Within PBE0, a Li–Li defect pair (Li_i–Li_Zn) in wurtzite zinc monoxide (remark: Li_Zn probably holds its hole too weakly here) is found to have a binding energy (positive if they attract) (Li_Zn(-1) + Li_i(+1) → Li_Zn–Li_i(0)) of 0.86 eV.
Within HSE06, a vacancy–Ca defect pair (V_Al–Ca_Al) in w-aluminium nitride (remark: Ca_Al–v_Al can rearrange into a lower defect; v_Al can rearrange into a lower defect) is found to have a binding energy (positive if they attract) (Fermi level at mid-gap) of -0.34 eV.
Within HSE06, a Zr–C defect pair (Zr_In–C_O) in bixbyite diindium trioxide in Ia-3, No. 206 is found to have a binding energy (positive if they attract) (Fermi level at the conduction band's bottom) of -0.25 eV and a binding energy (positive if they attract) (between neutral defects) of -0.25 eV.
Within HSE06, a Hf–Ge defect pair (Hf_Zr–Ge_Zr) in monoclinic zirconium(IV) oxide is found to have a binding energy (positive if they attract) (Ge_Zr(+1) + Hf_Zr(0) → Ge_Zr–Hf_Zr(+1)) of 0.02 eV, a binding energy (positive if they attract) (Ge_Zr(0) + Hf_Zr(0) → Ge_Zr–Hf_Zr(0)) of 0.01 eV and a binding energy (positive if they attract) (Ge_Zr(-2) + Hf_Zr(0) → Ge_Zr–Hf_Zr(-2)) of 0.02 eV.